DFT results

Compound, Symmetry, System, Method, Remark, Result
copper (Cu), Fm-3m, "densely packed step exposing a triangular microfacet (step B) on the (111) facet, mean for Cu atoms coordinated by 9 atoms within 3.03 Å, non-reconstructed (775) vicinal with single-height steps separating terraces of width 13.8 Å", PBEsol, -, outward relaxation perpendicular to the vicinal surface relative to the bulk-terminated position -0.02 angstrom; average relative bond-length change Δd/d_bulk -0.5 %; centroid of the occupied d-projected DOS with respect to EF -2.59 eV
iridium (Ir), Fm-3m, "non-close-packed step running along [11-2] on the (111) surface, 8-fold coordinated Ir atom (neighbors within 3.25 Å) on the stepped (132) surface with 5.4 Å wide terraces and unreconstructed single-layer steps", PBEsol, -, outward relaxation perpendicular to the vicinal surface relative to the bulk-terminated position -0.11 angstrom; average relative bond-length change Δd/d_bulk -1.7 %; centroid of the occupied d-projected DOS with respect to EF -3.11 eV
ruthenium monoaluminide (RuAl), Pm-3m, "[010]-oriented step edge on the aluminum-terminated (100) face, unreconstructed single-layer step, vicinal (201) surface, terrace width 6.0 Å, most stable edge termination in PBEsol at mid-range chemical potentials, lowest-coordinated atom 6-fold Al, excess of 0.5 Al atoms per period relative to bulk plus terraces, for the 12-fold coordinated Al atom (cutoff 3.09 Å)", PBEsol, -, outward relaxation perpendicular to the vicinal surface relative to the bulk-terminated position -0.05 angstrom; average relative bond-length change Δd/d_bulk -0.8 %
MoSi2, I4/mmm, "(112) surface, C11b structure, 15.7 Å slab, relaxed in the 1×1 cell, cut between atomic planes 0.67 Å apart, with Si outermost on both sides, for the Mo atom 0.78 Å below the outermost atom", r2SCAN, -, outward displacement from the ideal bulk position -0.08 angstrom; in-plane shift Δr∥ from the bulk lattice site 0.07 angstrom; partial charge from Bader analysis 0.22 e; minimum Mo-Si distance 2.488 angstrom
titanium(III) nitride (TiN), Fm-3m, "close-packed B-type step (triangular microfacet) on the N-terminated (111) surface, unreconstructed single-layer step, vicinal (331) surface, terrace width 6.0 Å, most stable edge termination in PBEsol at mid-range chemical potentials, lowest-coordinated atom 3-fold N, deficit of 0.67 N atoms per period relative to bulk plus terraces, for the 4-fold coordinated N atom (cutoff 2.53 Å)", PBEsol, -, outward relaxation perpendicular to the vicinal surface relative to the bulk-terminated position -0.08 angstrom; average relative bond-length change Δd/d_bulk -3.4 %
nickel monoaluminide (NiAl), Pm-3m, "[001] step on the (110) surface, unreconstructed single-layer step, vicinal (210) surface, terrace width 6.1 Å, most stable edge termination in PBEsol at mid-range chemical potentials, lowest-coordinated atom 8-fold Al, excess of 0.5 Al atoms per period relative to bulk plus terraces, for the 8-fold coordinated Al atom (cutoff 2.98 Å)", PBEsol, -, outward relaxation perpendicular to the vicinal surface relative to the bulk-terminated position -0.07 angstrom; average relative bond-length change Δd/d_bulk -1.3 %
molybdenum (Mo), Im-3m, "[010] step on the (100) surface, mean for Mo atoms coordinated by 9 atoms within 3.25 Å, non-reconstructed (901) vicinal with single-height steps separating terraces of width 14.1 Å", PBEsol, -, outward relaxation perpendicular to the vicinal surface relative to the bulk-terminated position -0.17 angstrom; average relative bond-length change Δd/d_bulk -2.3 %; centroid of the occupied d-projected DOS with respect to EF -1.93 eV
scandium trialuminide (Al3Sc), -, "densely packed step exposing a triangular microfacet (step B) on the (111) facet, L12 structure, unreconstructed, one layer high, from the vicinal (332) surface with terraces 13.3 Å wide, lowest-energy edge termination in PBEsol at midway chemical potentials, whose least coordinated atom is Al with 7 neighbours, with 0.33 fewer Sc atoms per period than the crystal and its terraces would have, for the Al atom with 11 neighbours within 3.46 Å", PBEsol, -, outward relaxation perpendicular to the vicinal surface relative to the bulk-terminated position 0.19 angstrom; average relative bond-length change Δd/d_bulk 0.4 %
aluminium oxide (Al2O3), R-3c, "(01-12) slab, corundum structure, 17.4 Å thick slab, O-terminated on both sides, relaxed (1×1) surface cell, cleaved between atomic planes 1.35 Å apart, Al atom 1.68 Å below the topmost atom", r2SCAN, -, outward displacement from the ideal bulk position 0.05 angstrom; in-plane shift Δr∥ from the bulk lattice site 0.02 angstrom; partial charge from Bader analysis 2.51 e; minimum Al-O distance 1.873 angstrom
metallic rhodium (Rh), Fm-3m, "densely packed step exposing a triangular microfacet (step B) on the (111) facet, 7-fold coordinated Rh atom (neighbors within 3.20 Å) on the stepped (553) surface with 10.0 Å wide terraces and unreconstructed single-layer steps", PBEsol, -, outward relaxation perpendicular to the vicinal surface relative to the bulk-terminated position -0.11 angstrom; average relative bond-length change Δd/d_bulk -1.9 %; centroid of the occupied d-projected DOS with respect to EF -2.34 eV
cobalt metal (Co), P6_3/mmc, "(0001) slab, 15.9 Å thick slab, relaxed (1×1) surface, cleaved between atomic layers 1.98 Å apart, Co atom 1.93 Å below the topmost atom", PBEsol, -, outward displacement from the ideal bulk position 0.02 angstrom; in-plane shift Δr∥ from the bulk lattice site 0.00 angstrom; partial charge from Bader analysis 0.02 e; minimum Co-Co distance 2.395 angstrom; local magnetic moment 1.66 μB
cobalt disilicide (CoSi2), -, "densely packed step exposing a triangular microfacet (step B) on the (111) facet, CaF₂ structure, non-reconstructed, from vicinal (221) with monolayer steps separated by 10.8 Å terraces, complete Si–Co–Si sandwich on top, step-edge termination with the third lowest PBEsol energy midway between the Si-rich and Co-rich limits, fewest neighbors on Co (4), 1 fewer Si per edge repeat than bulk and terraces account for, evaluated for the Co having 7 neighbors out to 2.76 Å", PBEsol, -, outward relaxation perpendicular to the vicinal surface relative to the bulk-terminated position 0.04 angstrom; average relative bond-length change Δd/d_bulk -0.5 %; centroid of the occupied d-projected DOS with respect to EF -2.23 eV
carborundum (SiC), P6_3mc, "(01-12) slab, 4H crystal, slab t = 16.5 Å, relaxation in the 1×1 surface unit cell, C/C termination from dividing one atomic plane between the two sides, Si 0.69 Å deeper than the top atom on one of the two faces", r2SCAN, may depend on the slab's thickness, outward displacement from the ideal bulk position 0.16 angstrom; in-plane shift Δr∥ from the bulk lattice site 0.10 angstrom; partial charge from Bader analysis 2.79 e; minimum Si-C distance 1.831 angstrom; local magnetic moment 0.00 μB